Within EAM (force field), Ta5Pd [#123] is found to have a Voigt–Reuss–Hill shear modulus of 61.54 GPa, a Young's modulus (Voigt–Reuss–Hill average) of 166.6 GPa, a c11 of 242.3 GPa, a c12 of 161.6 GPa, a c13 of 163.4 GPa and a c33 of 240.9 GPa.

Within EAM (force field), ZrMo7 [#123] is found to have a Voigt–Reuss–Hill shear modulus of 110.1 GPa, a Young's modulus (Voigt–Reuss–Hill average) of 288.7 GPa, a c11 of 406.5 GPa, a c12 of 188.7 GPa, a c13 of 177.9 GPa and a c33 of 392.7 GPa.

Within BEEF-vdW, Sr2SeI2 [#166] (on the lattice of Sr2TeI2) is found to have a Voigt–Reuss–Hill shear modulus of 4.21 GPa, a Young's modulus (Voigt–Reuss–Hill average) of 10.62 GPa, a c11 of 26.91 GPa, a c12 of 5.14 GPa and a c13 of 1.91 GPa.

Within rVV10, Sr3Bi2Se4Te2 [R-3m] (on the lattice of Sr3Bi2S4Te2) is found to have a Voigt–Reuss–Hill shear modulus of 28.86 GPa, a Young's modulus (Voigt–Reuss–Hill average) of 74.22 GPa, a c11 of 96.29 GPa, a c12 of 31.60 GPa and a c13 of 45.69 GPa.

CrP2 [P-6m2] was studied in DFT-r2SCAN, where its Voigt–Reuss–Hill shear modulus equals 81.39 GPa, its Young's modulus (Voigt–Reuss–Hill average) equals 206.2 GPa, its c11 equals 189.0 GPa, its c12 equals 94.36 GPa and its c13 equals 90.48 GPa.

ScHfGa [#129] was studied in PET-MAD-S 1.6 (machine-learned potential), where its Voigt–Reuss–Hill shear modulus equals 30.42 GPa, its Young's modulus (Voigt–Reuss–Hill average) equals 80.48 GPa, its c11 equals 108.7 GPa, its c12 equals 64.38 GPa, its c13 equals 46.76 GPa and its c33 equals 150.3 GPa.

Na6HgSn2 [#12] was studied in MACE-MPA-0 (machine-learned potential) (remark: doubtful: it relaxed to a cell whose proportions differ from the given one's by over 8%), where its Voigt–Reuss–Hill shear modulus equals 7.21 GPa, its Young's modulus (Voigt–Reuss–Hill average) equals 19.30 GPa, its Hill-averaged Poisson ratio equals 0.338, its polycrystalline longitudinal sound velocity equals 2.877 km/s, its v_t (polycrystal) equals 1.422 km/s and its Debye temperature from elastic wave velocities equals 153.3 K.

Within SevenNet-0 (machine-learned potential), MgSc2SiN4 [#121] (on the lattice of MgGa2SiN4) is found to have a Voigt–Reuss–Hill shear modulus of 27.42 GPa, a Young's modulus (Voigt–Reuss–Hill average) of 79.05 GPa, a c11 of 281.7 GPa, a c12 of 215.8 GPa, a c13 of 231.2 GPa and a c33 of 222.1 GPa.

Within PET-OMAD-S (machine-learned potential), YScPt2 [P4/mmm] is found to have a Voigt–Reuss–Hill shear modulus of 40.05 GPa, a Young's modulus (Voigt–Reuss–Hill average) of 108.4 GPa, a c11 of 160.6 GPa, a c12 of 99.34 GPa, a c13 of 102.8 GPa and a c33 of 181.6 GPa.

Zr3CoPd2Ge3 [#38] was studied in MACE-MPA-0 (machine-learned potential), where its Voigt–Reuss–Hill shear modulus equals 73.77 GPa, its Young's modulus (Voigt–Reuss–Hill average) equals 190.3 GPa, its Hill-averaged Poisson ratio equals 0.290, its polycrystalline longitudinal sound velocity equals 5.447 km/s, its v_t (polycrystal) equals 2.962 km/s and its Debye temperature from elastic wave velocities equals 384.5 K.

Ca2LaRuO6 [C2/m] was studied in SevenNet-0 (machine-learned potential), where its Voigt–Reuss–Hill shear modulus equals 33.71 GPa, its Young's modulus (Voigt–Reuss–Hill average) equals 92.40 GPa, its Hill-averaged Poisson ratio equals 0.371, its polycrystalline longitudinal sound velocity equals 5.807 km/s, its v_t (polycrystal) equals 2.633 km/s and its Debye temperature from elastic wave velocities equals 364.9 K.

Within PET-OMat-S (machine-learned potential), Ta2NbIr3Ga3 [#40] is found to have a Voigt–Reuss–Hill shear modulus of 89.70 GPa, a Young's modulus (Voigt–Reuss–Hill average) of 234.7 GPa, a largest normal-mode wavenumber at the simulation cell's Brillouin-zone center of 231.8 cm-1, an E − E(Amm2 order, 0% unlike pairs) of 0.465 meV atom⁻¹, a Hill-averaged Poisson ratio of 0.308 and a polycrystalline longitudinal sound velocity of 4.724 km/s.

Within MACE-MPA-0 (machine-learned potential), BaAu2 [#191] (on the lattice of BaGe2) is found to have a Voigt–Reuss–Hill shear modulus of 8.77 GPa, a Young's modulus (Voigt–Reuss–Hill average) of 24.96 GPa, a c11 of 105.7 GPa, a c12 of 101.2 GPa, a c13 of 26.36 GPa and a c33 of 50.75 GPa.

Within MACE-MPA-0 (machine-learned potential), Co6NiTa2Ti2 [#156] is found to have a Voigt–Reuss–Hill shear modulus of 57.89 GPa, a Young's modulus (Voigt–Reuss–Hill average) of 158.8 GPa, a c11 of 303.4 GPa, a c12 of 181.0 GPa, a c13 of 126.4 GPa and a c33 of 372.5 GPa.

Within DFT-PBEsol, Cs2PtSb2 [Cmcm] is found to have a Voigt–Reuss–Hill shear modulus of 6.88 GPa, a Young's modulus (Voigt–Reuss–Hill average) of 18.03 GPa, a Hill-averaged Poisson ratio of 0.310, a polycrystalline longitudinal sound velocity of 2.014 km/s and a v_t (polycrystal) of 1.058 km/s.

Within DFT-PBEsol, NaScS2 [#194] is found to have a Voigt–Reuss–Hill shear modulus of 31.36 GPa, a Young's modulus (Voigt–Reuss–Hill average) of 79.24 GPa, a c11 of 117.2 GPa, a c12 of 33.78 GPa and a c13 of 27.04 GPa.

La2Cu2Au3 [C2/m] was studied in MACE-MPA-0 (machine-learned potential), where its Voigt–Reuss–Hill shear modulus equals 27.21 GPa, its Young's modulus (Voigt–Reuss–Hill average) equals 73.37 GPa, its Hill-averaged Poisson ratio equals 0.348, its polycrystalline longitudinal sound velocity equals 3.249 km/s, its v_t (polycrystal) equals 1.568 km/s and its Debye temperature from elastic wave velocities equals 189.2 K.

Lu2VNiO6 [R-3] was studied in MACE-MPA-0 (machine-learned potential), where its Voigt–Reuss–Hill shear modulus equals 55.30 GPa, its Young's modulus (Voigt–Reuss–Hill average) equals 146.6 GPa, its c11 equals 273.6 GPa, its c12 equals 140.4 GPa, its c13 equals 83.96 GPa and its c33 equals 164.8 GPa.

ZrV2CrC4 [#160] was studied in MACE-MPA-0 (machine-learned potential), where its Voigt–Reuss–Hill shear modulus equals 160.2 GPa, its Young's modulus (Voigt–Reuss–Hill average) equals 409.2 GPa, its c11 equals 481.2 GPa, its c12 equals 176.5 GPa, its c13 equals 229.3 GPa and its c33 equals 533.8 GPa.

Mo3Zn [Pm-3n] was studied in PET-OMat-S (machine-learned potential), where its Voigt–Reuss–Hill shear modulus equals 39.23 GPa, its Young's modulus (Voigt–Reuss–Hill average) equals 110.7 GPa, its c11 equals 247.7 GPa, its c12 equals 184.3 GPa, its c44 equals 45.22 GPa and its Hill-averaged Poisson ratio equals 0.410.

Within PET-OMat-S (machine-learned potential), BaMg2Au3 [#123] is found to have a Voigt–Reuss–Hill shear modulus of 20.15 GPa, a Young's modulus (Voigt–Reuss–Hill average) of 53.68 GPa, a c11 of 63.07 GPa, a c12 of 39.42 GPa, a c13 of 46.33 GPa and a c33 of 108.9 GPa.

Within SevenNet-l3i5 (machine-learned potential), Hf4TiAl3 [#69] is found to have a Voigt–Reuss–Hill shear modulus of 29.15 GPa, a Young's modulus (Voigt–Reuss–Hill average) of 80.82 GPa, a Hill-averaged Poisson ratio of 0.386, a polycrystalline longitudinal sound velocity of 4.142 km/s, a v_t (polycrystal) of 1.784 km/s and a Debye temperature from elastic wave velocities of 224.5 K.

Within PET-OMat-S (machine-learned potential), NiAu5In4 [#12] is found to have a Voigt–Reuss–Hill shear modulus of 18.23 GPa, a Young's modulus (Voigt–Reuss–Hill average) of 50.81 GPa, a Hill-averaged Poisson ratio of 0.394, a polycrystalline longitudinal sound velocity of 2.971 km/s, a v_t (polycrystal) of 1.243 km/s and a Debye temperature from elastic wave velocities of 151.3 K.

Ti3Pd4Si4 [#71] was studied in PET-OMat-S (machine-learned potential), where its Voigt–Reuss–Hill shear modulus equals 66.65 GPa, its Young's modulus (Voigt–Reuss–Hill average) equals 175.1 GPa, its Hill-averaged Poisson ratio equals 0.314, its polycrystalline longitudinal sound velocity equals 6.032 km/s, its v_t (polycrystal) equals 3.142 km/s and its Debye temperature from elastic wave velocities equals 422.2 K.

ScRhInAl4 [#123] was studied in PET-OMat-S (machine-learned potential), where its Voigt–Reuss–Hill shear modulus equals 53.22 GPa, its Young's modulus (Voigt–Reuss–Hill average) equals 134.5 GPa, its c11 equals 179.8 GPa, its c12 equals 45.46 GPa, its c13 equals 59.79 GPa and its c33 equals 164.3 GPa.

Sr6SbP5 [#157] was studied in PET-OMat-S (machine-learned potential), where its Voigt–Reuss–Hill shear modulus equals 21.77 GPa, its Young's modulus (Voigt–Reuss–Hill average) equals 55.43 GPa, its c11 equals 72.53 GPa, its c12 equals 31.40 GPa, its c13 equals 20.96 GPa and its c33 equals 75.48 GPa.

HfRh3B [Pm-3m] was studied in DFT-PBEsol, where its Voigt–Reuss–Hill shear modulus equals 114.1 GPa, its Young's modulus (Voigt–Reuss–Hill average) equals 296.9 GPa, its c11 equals 448.9 GPa, its c12 equals 148.1 GPa, its c44 equals 94.80 GPa and its Hill-averaged Poisson ratio equals 0.301.

Pb2ZnSSe2 [#36] was studied in PET-MAD-S 1.6 (machine-learned potential), where its Voigt–Reuss–Hill shear modulus equals 8.92 GPa, its Young's modulus (Voigt–Reuss–Hill average) equals 23.11 GPa, its Hill-averaged Poisson ratio equals 0.295, its polycrystalline longitudinal sound velocity equals 2.168 km/s, its v_t (polycrystal) equals 1.169 km/s and its Debye temperature from elastic wave velocities equals 127.3 K.

Within MACE-MPA-0 (machine-learned potential), Mn3Fe2Co [#8] is found to have a Voigt–Reuss–Hill shear modulus of 66.66 GPa, a Young's modulus (Voigt–Reuss–Hill average) of 157.1 GPa, a Hill-averaged Poisson ratio of 0.178, a polycrystalline longitudinal sound velocity of 4.569 km/s, a v_t (polycrystal) of 2.858 km/s and a Debye temperature from elastic wave velocities of 416.7 K.

Within DFT-PBEsol, CsUF6 [R-3] is found to have a Voigt–Reuss–Hill shear modulus of 6.21 GPa, a Young's modulus (Voigt–Reuss–Hill average) of 15.60 GPa, a c11 of 26.43 GPa, a c12 of 6.69 GPa, a c13 of 1.86 GPa and a c33 of 23.31 GPa.

Within CHGNet 0.3.0 (machine-learned potential), BaSc2FeO6 [R-3] is found to have a Voigt–Reuss–Hill shear modulus of 37.77 GPa, a Young's modulus (Voigt–Reuss–Hill average) of 99.18 GPa, a c11 of 194.0 GPa, a c12 of 78.89 GPa, a c13 of 35.93 GPa and a c33 of 133.0 GPa.

Within MACE-MPA-0 (machine-learned potential), NbAg2 [#191] is found to have a Voigt–Reuss–Hill shear modulus of 36.69 GPa, a Young's modulus (Voigt–Reuss–Hill average) of 98.10 GPa, a c11 of 160.6 GPa, a c12 of 60.78 GPa, a c13 of 59.39 GPa and a c33 of 232.8 GPa.